GFN1-xTB (tight binding) gives TiMoS2Se2 (P3m1) (remark: doubtful: it relaxed to a cell whose proportions differ from the given one's by over 8%) a density of states within about 0.4 eV of the Fermi energy of 0.540 states/eV per atom.

r2SCAN meta-GGA gives V_Th[0] in ThSiS (I4/mmm) (30-atom cell) a density of states within about 0.4 eV of the Fermi energy of 0.264 states/eV per atom.